8H-zinc monosulfide, +2.4% (11-20) biaxial strain, out-of-plane dimension fixed by HSE06 hybrid DFT -> calculated energy band gap 3.02 eV; vs experiment: unstrained ZnS (8H, P63mc): band gap = 3.83 eV
C2Hf3N3W2 [#160] by HSE06 hybrid DFT -> calculated energy band gap 0.00 eV
Pt3AuBi8 [R-3] by vdW-DF-C09 -> calculated energy band gap 0.00 eV
Ge2Ta2Ti [#127], [001], [100] shear strain component = +6.75% by PBEsol+DMFT -> calculated energy band gap 0.00 eV
Ca2Ag2GaSn3 [Cm], at 0.5 GPa by SOGGA -> calculated energy band gap 0.00 eV
Cu3MgNi3Sc5 [#44] by r2SCAN meta-GGA -> calculated energy band gap 0.00 eV
S5Se3Sn2Zr2 [#156] by TASK -> calculated energy band gap 1.25 eV
HfS3Se5Sn3 [#156], biaxially strained by +1% in the (0001) plane by HSE06 hybrid DFT -> calculated energy band gap 1.36 eV
Ni3Ru5 [#229] by HISS -> calculated energy band gap 0.00 eV
C4H12Cl2CoN20 [#104], P = 8 GPa by DD-RSH-CAM -> calculated energy band gap 5.92 eV
Br3I3K2S [#42], biaxially strained by +2.4% in the (001) plane by M06-2X -> calculated energy band gap 3.57 eV
C2N2O6S2 [C2/c], at 3 GPa by HSE06+D3(BJ) -> calculated energy band gap 5.31 eV
O8SnTi3 [#3], ε_[100] = +0.75%, uniaxial by SCAN+rVV10 -> calculated energy band gap 2.83 eV
YbSe (ytterbium(II) selenide) [#221] by HSE06 hybrid DFT -> calculated energy band gap 0.72 eV; vs experiment: YbSe (Fm-3m): optical gap = 1.5 eV (optical absorption)
GaNiS8W4 [#216] by r2SCAN-L -> calculated energy band gap 0.00 eV
NiTa7 [#139] by BEEF-vdW -> calculated energy band gap 0.00 eV
Bi2SSe2 [#160] by LDA (VWN) -> calculated energy band gap 0.51 eV
HfNb2CrC4 [C2/m] by HSE06 hybrid DFT -> calculated energy band gap 0.00 eV
Hf5ZrS3 [R3] by HISS -> calculated energy band gap 0.00 eV
Fe4NiPt [#65], biaxially strained by -0.8% in the (001) plane by MVS -> calculated energy band gap 0.00 eV
RbIBr2 (rubidium dibromoiodate) [#166] by HSE06 hybrid DFT -> calculated energy band gap 3.06 eV
HfSc3Zn2Al6 [R3m] by GGA-PBEsol -> calculated energy band gap 0.00 eV
AlAsO4 [Cmcm], on the lattice of AlNbO4 by HSE06 hybrid DFT -> calculated energy band gap 3.95 eV
LuN2Y [#164] by rSCAN -> calculated energy band gap 0.38 eV